DFT results

pseudomorphic Pt on Rh(100) / rev-vdW-DF2 (remark: the same calculation in r2SCAN+rVV10 missed its lab check on wetting; the program warned about an electronic state) / monolayer binding energy per adatom, relative to atoms in vacuum, for the first ML (> 0 if bound) 6.27 eV